Computed values

Calculations on Na2PtF6 [P-3m1] with SCAN yield a ΔEf of -2.26 eV atom⁻¹.
With HSE06, we obtain for K2MgZrSe3S [P1, no. 1] an atomic volume of 25.5 Å3/atom.
Calculations on HfSnGe2O8 [C2/m, no. 12] with PBEsol yield a ΔEf of -2.18 eV atom⁻¹.
Calculations on BaCrS2 [P4/nmm] (+3% biaxial strain in the (001) plane) with PBEsol+DMFT yield a largest paramagnetic-state d-shell local moment at long times of 3.800 Bohr magnetons and a maximum instantaneous local moment of a d shell of 3.944 Bohr magnetons.